According to SevenNet-0 (machine-learned potential), an I-for-Te substitution (ITe) (site 4 of 4) in Sc4GeTe7 (P-3m1) (1 out of 21) (remark: doubtful: it includes the strain energy of another functional's geometry) has a ΔE_sub of 0.1 eV.
At the LDA level, a N-for-O substitution (NO) in a sheet of CdH2O2 (1 out of 14) (remark: doubtful: it includes the strain energy of another functional's geometry) shows a ΔE_sub of 4.4 eV.
At the LDA level, substitutional In (InSi) in elemental silicon (Si) (1 out of 32) (remark: doubtful: it includes the strain energy of another functional's geometry) shows a ΔE_sub of 1.2 eV.
According to revPBE, a Hg-for-Al substitution (HgAl) (next to 2 Ag, 6 Al and 4 Ta) in Ta2AgAl5 (P4/mmm) (1 out of 20) (remark: doubtful: it includes the strain energy of another functional's geometry) has a ΔE_sub of 0.4 eV.
At the MACE-MPA-0 (machine-learned potential) level, a Bi-for-Se substitution (BiSe) in RbAu3Se2 (P-3m1) (1 out of 12) (remark: doubtful: it relaxed to a cell whose proportions differ from the given one's by over 8%) shows a ΔE_sub of 1.1 eV.
According to PET-OMat-S (machine-learned potential), Ni substituting for Cu in CoCuAl3 (P3m1) (1 in 6) has a ΔE_sub of -0.8 eV.
At the LDA level, Hg substituting for In in CuPt-ordered InAlP2 (R3m) (1 in 7) shows a ΔE_sub of 1.4 eV.
At the PBE level, a Cd-for-In substitution (CdIn) (site 1 of 2) in GaInAs2 (P3m1) (1 out of 8) (remark: doubtful: it includes the strain energy of another functional's geometry) shows a ΔE_sub of 0.6 eV.
According to LDA, a Bi-for-Hf substitution (BiHf) in HfZrS4 (C2/m) (1 out of 6) (remark: doubtful: it includes the strain energy of another functional's geometry) has a ΔE_sub of 5.0 eV.
At the MACE-MPA-0 (machine-learned potential) level, a Te-for-Br substitution (TeBr) in rock-salt silver monobromide (1 out of 16) shows a ΔE_sub of 0.9 eV.
At the r2SCAN level, a Sn-for-As substitution (SnAs) in Sb3AsSe3 (R3m) (1 out of 4) shows a ΔE_sub of 0.3 eV.
According to PBE, a La-for-Sr substitution (LaSr) in SrHfC3N6 (R3) (1 out of 4) (remark: doubtful: it includes the strain energy of another functional's geometry) has a ΔE_sub of 1.3 eV.
According to PBEsol, substitutional Ag (AgCo) (16-fold site) in cobalt metal (Co) (Fd-3m) (1 out of 24) has a ΔE_sub of 0.7 eV.
At the LDA level, an O-for-N substitution (ON) (site 1 of 2) in β-trisilicon tetranitride (1 out of 24) (remark: doubtful: it includes the strain energy of another functional's geometry) shows a ΔE_sub of 1.0 eV.
At the PBEsol level, a Zn-for-Ag substitution (ZnAg) in AgAl6 (C2/m) (1 out of 4) (remark: doubtful) shows a ΔE_sub of 0.1 eV.
According to PET-OMAD-S (machine-learned potential), a Mg-for-In substitution (MgIn) (site 4 of 6) in In3As2Sb (P1) (1 out of 12) has a ΔE_sub of -0.1 eV.
According to MACE-MPA-0 (machine-learned potential), a C-for-N substitution (CN) in w-boron nitride (1 out of 18) has a ΔE_sub of 2.9 eV.
According to LDA, a S-for-Te substitution (STe) (site 3 of 3) in tsumoite (bismuth monotelluride) (1 out of 18) (remark: doubtful: it includes the strain energy of another functional's geometry) has a ΔE_sub of -0.1 eV.
According to PET-OMat-S (machine-learned potential), a Li-for-Mg substitution (LiMg) in MgLaGa (P31m) (1 out of 9) has a ΔE_sub of 0.2 eV.
According to PBE, a Cl-for-S substitution (ClS) (site 1 of 5) in Hf3S5Se (P3m1) (1 out of 20) (remark: doubtful: it includes the strain energy of another functional's geometry) has a ΔE_sub of 0.1 eV.
According to PBEsol, a Sn-for-Sb substitution (SnSb) in Ga2AlAs2Sb (Pmn2_1) (1 out of 4) (remark: doubtful) has a ΔE_sub of 0.7 eV.
At the PBEsol level, a Zn-for-Cd substitution (ZnCd) in Sc2CdS4 (I4_1/amd) (1 out of 4) shows a ΔE_sub of -0.2 eV.
At the LDA level, F substituting for O in NaNO2 (Imm2) (1 in 16) (remark: doubtful: it includes the strain energy of another functional's geometry) shows a ΔE_sub of 0.0 eV.
At the SevenNet-0+D3(BJ) (machine-learned potential) level, a N-for-Ge substitution (NGe) (site 7 of 8) in SnGe4Si (P3m1) (1 out of 24) shows a ΔE_sub of 1.1 eV.